DFT-LDA predicts that vacancy-compensated Eu-doped Pca2₁ ZrO2, Eu on 12.5% of cation sites and vacancies on 3.12% of O sites (fully relaxed, one Zr28Eu4O62 special quasirandom structure (SQS), single-domain, x_1 along the long axis and x_3 along P, with P referenced to fluorite) (remark: not checked against measurements; a more distorted form of the stress-free polar phase is lower) has an elastic constant C44 of 63 GPa, an elastic constant C55 of 63 GPa and an elastic constant C66 of 94 GPa.
PBEsol ΔSCF on r²SCAN+rVV10 geometries gives an O atom (in ClHO2V; bonded to H and V; accepting an H bond from O, donating an H bond to O) of the adsorbed product of the step O-VOCl2* + H2O → O-VOCl(OH)* + HCl (earlier: VOCl3 binds at O-H and loses Cl as HCl) on SiO2(101) (α-cristobalite, single SiOH: 4.9 nm⁻²) (surface coverage 0.61 nm⁻²) (remark: its lab check passed, but had no case like this; the product may have lower forms) an O 1s BE (vs. E_vac of the adsorbate-free surface, one-point calibration to experiment) of 537.77 eV and an O 1s chemical shift referenced to the substrate's own O 1s line of -0.17 eV.
PBEsol ΔSCF on r²SCAN+rVV10 geometries predicts that an F atom (bonded to Mo, and to Ga of the surface; one of 3 alike) of intact adsorbed MoF6 on bare β-Ga2O3(010) (coverage 0.73 per nm²) (remark: not checked against measurements; the surface is metastable, as it has a lower form; partly dissociated, with a bond stretched by over 18%; at best metastable, as a reacted form is lower; a bond of the surface opens) has a F 1s XPS chemical shift referenced to the F atom bonded to Mo in the free MoF6 molecule of -2.10 eV.
DD-RSH-CAM gives sodium incorporated on the niobium sublattice (NaNb) in B-Nb2O5 (C2/c, no. 15) (remark: this charge state isn't settled) a r_min(Na–O), charge state q = -1 of 2.13 Å, an off-center displacement of Na (charge state -1) of 0.34 Å, a r_min(Na–O), charge state q = -4 of 2.14 Å and an off-center displacement of Na (charge state -4) of 0.12 Å.
DD-r²SCAN gives N on O's site next to interstitial H in Si2N2O (Cmc21) (in its lowest form at each charge) (remark: the pair may not be bound; not checked against measurements) a min eig(P_ij), elastic dipole tensor, q = -2, E_F − E_VBM = 0 (positive for expansion) of 4.3 eV, a middle eigenvalue of the elastic dipole tensor, charge state -2, E_F at the valence band maximum (positive for lattice expansion) of 8.1 eV and a largest principal value of the elastic dipole tensor in charge state -2 with the Fermi level at the VBM (positive for lattice expansion) of 22.6 eV.
rev-vdW-DF2 gives an ordered monolayer of the carboxylic acid C12H24O3 (R-COOH → RCOO* + H*, R = 11-hydroxyundecyl, H* on a surface anion) on bare rutile TiO2(110) (remark: not checked against measurements; sensitive to the slab's thickness; a small difference, which magnifies errors) a reaction energy ΔE_r per molecule inserted into the monolayer (from 2.61 to 3.49 molecules/nm², negative if downhill) of -2.5 eV.
DFT-LDA gives a perovskite BaTiO3 supercell of 8 formula units with 2 Ti replaced by In and 1 O removed (most stable configuration found, fully relaxed, P1 symmetry, pseudocubic a ≤ b ≤ c) (remark: not checked against measurements; includes local shifts around the defects) a site-averaged Ti polar displacement δ_a of 0.080 Å, an average polar displacement of Ti along b of 0.080 Å and a mean polar displacement Δ_Ti along c of 0.032 Å.
DFT (PBEsol) gives diffusion of the Si vacancy along the coincidence interface of Si-terminated CoSi2(111) with Si-terminated 3C-SiC(111) (lattices matched 9:13 by surface cells, in-plane rotation 13.9°, SiC lattice strained to fit by 1.5% and 1.5%) (remark: the same calculation in r2SCAN missed its lab check; an idealized interface) a defect segregation energy with respect to bulk CoSi2 (negative = bound) of -0.72 eV.